Calculated properties

[PBEsol + dilute-defect thermodynamics] orthorhombic nickel monosilicide (space group No. 62), antisite Si on the Ni sublattice (remark: not checked against measurements): E_f,eff (low T, stoichiometric composition) = 2.46 eV